At the HSE06 level, an interstitial H atom neighboring a N vacancy in BN [F-43m, cubic] (charge +1, spin 1/2, about C3v symmetry, nucleus: B with 1 H at 1.22 Å and 3 N at 1.54 Å, 1.22 Å from the atom with the most spin) (remark: in a test radical the isotropic part was over 25% off the all-electron value) shows a principal ¹¹B hyperfine coupling constant of smallest magnitude of 121 MHz, a boron-11 HFC principal value (second largest in magnitude) of 121 MHz, a principal ¹¹B hyperfine coupling constant with the largest absolute value of 179 MHz and a core-polarization correction to the ¹¹B Fermi-contact hyperfine coupling of -21.7 MHz.
At the r2SCAN level, diffusion of the pair of substitutional S and a vacancy on Ru sites in bulk CsCl-type RuAl (remark: not checked against measurements; the defect's lowest form includes an antisite, and might come apart; a path might leave an antisite behind) shows a migration energy barrier of 2.17 eV.
According to r2SCAN+rVV10, the reaction Si-H* + Ta(NtBu)(NEt2)3 → Si-Ta(NtBu)(NEt2)2* + HNEt2 (ligand exchange on a hydrogen-ended surface) on H/Si(100)-(2×1) with one H at each end of every dimer (1.18 nm² surface cell) (remark: not checked against measurements; crowded by its periodic images) has a ΔE‡ relative to the adsorbed reactants of 0.76 eV, a transition-state energy relative to the separated reactants of -0.17 eV and a reverse activation energy relative to the adsorbed products of 0.32 eV.
According to ωB97M-V//r2SCAN+rVV10, the ligand transfer F* + SiCl(CH3)3 → Cl* + SiF(CH3)3, which hands Cl to a top Al atom (originally bonded to 6 F) on α-AlF3(01-12) at its sixfold site (1.92 nm² cell) (remark: not checked against measurements) has an energy of adsorption before the reaction step (negative if bound) of -1.13 eV, a final-state energy before desorption, relative to the separated reactants of -0.81 eV and a reaction energy ΔE = E(separated products) − E(separated reactants), lowest-energy surface structure found of -0.07 eV.
At the PBEsol ΔSCF on r2SCAN+rVV10 geometries level, a surface Al atom (bonded to 3 O, and to Cl of the adsorbate; 0.1 Å below the adsorbate-free surface's top heavy atom) beside reacted BCl3 (split into BCl2 (on Al and O) and Cl (on Al)) on bare amorphous Al2O3 (coverage 0.90 per nm²) (remark: its lab check passed, but had no case like this; one small patch, and a learned potential made the glass; other products may be lower) shows an Al 2p3/2 binding energy shift relative to the substrate peak of 0.67 eV.
At the ωB97X-D3(BJ) level, the gas-phase protolysis WBr5 + HI → WBr4I + HBr shows a W–I internuclear separation for the new bond in the first-listed product of 2.56 Å, a MBO of the newly formed W–I bond in product 1 of 1.30, a partial atomic charge (Hirshfeld) on W in product 1 of 0.35 e, a length of the new hydrogen–bromine bond in the second reaction product of 1.42 Å and a Mayer bond order (MBO) of the newly formed H–Br bond in the second product of 0.99.
According to rev-vdW-DF2, OOH adsorbate on Ru(0001) with a preadsorbed chd density of 1.9 nm⁻² (1.59 nm² cell, chd: 1,3-cyclohexadiene) (remark: an adsorbed state may be short-lived) has a sum of net atomic Bader charges over the adsorbate of -0.57 e, a work-function difference between the surface with and without the adsorbate of 0.42 eV and a largest harmonic frequency of the adsorbed species of 3237 cm⁻¹.
According to harmonic transition-state theory on rev-vdW-DF2, AlH2* → AlH* + H* on D0₂₃-ZrAl3(110), Al-terminated (remark: this method missed its lab check on barriers) has a log10(k1/s⁻¹), forward step, T = 200 °C of 11.1, a log10(k1/s⁻¹), forward step, T = 300 °C of 11.6, a log10(k1/s⁻¹), forward step, T = 400 °C of 11.9 and a 300 °C reverse rate constant per site at unit coverages, log10(k/s⁻¹) of 11.4.
According to optB88-vdW//rev-vdW-DF2, the reaction Rh(acac)2* → Rh(CH3C(O)CHC(CH2)O)(acac)* + H* on Rh(100) (acac: acetylacetonate) (remark: the same calculation in rev-vdW-DF2 missed its lab check) has an energy barrier for the surface reaction from the adsorbed initial state of 0.36 eV.
At the r2SCAN level, nitrogen replacing a dangling-bond germanium atom back-bonded to three germanium atoms close to the Ge(001)–GeO2 interface (z = 1.4 Å into Ge, with z = 0 at interface 2) (remark: one site in one model; shallow levels aren't counted) shows a most stable defect charge state with the Fermi energy at the top of the germanium valence band of 0.00 e and a stable charge state at the Ge CBM of -2 e.
According to r2SCAN molecular dynamics, one impact of a neutral 35 eV Ar atom on GaN(0001) with 0.75 ML Cl (three per four top-layer Ga atoms) (incidence ⊥ surface, Cl 1.42 Å off the incident axis at height 1.8 Å, Ga 0.16 Å off it at depth 0.1 Å, slab T = 0 K, depth from the top host atom (+ below, − above)) (remark: the total energy wasn't well conserved; one trajectory, not a mean) has a ΔPE at 215 fs of 13.52 eV and a ΔPE at 340.9 fs of 15.47 eV.
At the HSE06 level, a Ga dopant on a Si site neighboring a C-on-Si antisite in 4H-SiC [P63mc, hexagonal] (4H polytype, charge 0, spin 1/2, on the hexagonal site of Si and the quasi-cubic site of Si, about Cs symmetry, nucleus: C with 4 C at 1.59 to 1.68 Å, part of the defect, 1.59 Å from the atom with the most spin) shows a ¹³C isotropic hyperfine parameter a_iso of -17.6 MHz, a ¹³C anisotropic hyperfine parameter b (A∥ = a + 2b) of 0.92 MHz, a net unpaired spin inside the atomic Voronoi polyhedron of -0.004 electrons, an atomic s spin population ρs (PAW sphere) of -0.003 electrons and a p-orbital spin population in the atom's PAW sphere of -0.007 electrons.